When an O atom (bonded to 3 In; 2.82 Å from the defect) at an O vacancy (charge +2; the missing O was bonded to 4 In; nearest metals In at 2.2 Å, In at 2.6 Å, In at 2.7 Å, In at 2.8 Å and In at 3.6 Å) in am-In2O3 is calculated with HSE06 on r²SCAN geometries (remark: such values missed their lab check; a learned potential made the glass; includes a lasting rearrangement of the glass), the quadrupole coupling C_Q of ¹⁷O is 6.91 MHz.
We ran LAK on r²SCAN geometries on a Zn atom (bonded to 4 O; 2.37 Å from the defect) at interstitial H (charge -1; as a hydroxyl; nearest metals Zn at 2.3 Å, Zn at 2.4 Å, Zn at 2.6 Å, Zn at 2.7 Å and Ga at 3.0 Å) in amorphous Ga-Zn-O with Ga:Zn = 1:2 (remark: such values missed their lab check; a learned potential made the glass; metals trap two of the electrons, and in HSE06 such forms are almost never as stable as charge +1; includes a lasting rearrangement of the glass) and found that its quadrupole coupling C_Q of ⁶⁷Zn is 16.5 MHz.
We ran LAK on r²SCAN geometries on Cd-doped GaP (F-43m, 3.9×10²⁰ cm⁻³, 1.56% of Ga sites substituted) (periodic neutral impurities, r2SCAN lattice of the undoped host, spin-orbit coupling neglected) (remark: not checked against measurements) and found that its Fermi level below the valence band edge is 0.121 eV and its Fermi level below the conduction band edge is 2.305 eV.
We ran r²SCAN molecular dynamics on the recoil ejection of SiHCl from the surface of slab of Si(100)-(2×1) with each dimer atom capped by one H and HCl subsequently added at an areal density of 2.5 nm⁻² (one run with SiHCl recoiling as a unit at an initial 7.115 eV along the outward normal, bound to the surface by 2 Si–Si bonds, its Si starting 3.12 Å below the uppermost atom, 1.18 nm² supercell at 0 K) and found that its largest displacement in the slab (as the SiHCl comes clear) is 0.64 Å.